- 3R-AgInO₂, under uniaxial strain of +1.2% in the [11̄00] direction: rMS-RPBEl strain energy per atom 0.651 meV atom⁻¹, longitudinal stress in uniaxial tension (+) or compression (−) 1.412 GPa
- NaCd2GaSe4 (space group Pmn21): DFT-PBEsol hole effective mass (harmonic mean over directions) 0.354 m_0, Hill shear modulus 12.10 GPa, E_VRH 33.11 GPa, highest phonon frequency at q = 0 for the cell used in the calculation 253.7 cm-1, ν (Hill average) 0.368, polycrystalline longitudinal sound velocity 3.488 km s⁻¹
- SrMg₄Ge₃ (strontium magnesium germanide) (space group P4/mmm): PET-OMAD-S (machine-learned potential) formation energy from the elements -0.40 eV/atom
- Li₆S₂Se (space group I4/mmm): PBEsol+U theoretical band-gap energy 2.99 eV